Calculated properties

Formula	Case	Functional	Remark	lg(k_des/s⁻¹) for gaseous product desorption, T = 250 °C
α-cristobalite SiO2(101) with 4.9 single silanols per nm²	reaction O-H* + Ru(EtCp)2 → O-Ru(EtCp)* + EtCpH (Ru(EtCp)2 = bis(ethylcyclopentadienyl)ruthenium) at a full inhibitor layer of (dimethylamino)trimethylsilane (bound by SiMe3(NMe2) + H* → SiC3H9* + C2H7N; 2.5 per nm²), less one molecule per cell,, 1.63 nm² cell, gas at 10 Pa	transition-state theory on HSE06-D3(BJ)//r2SCAN+rVV10	not checked against measurements; the separated products may be too high; with estimated vibrations	11.0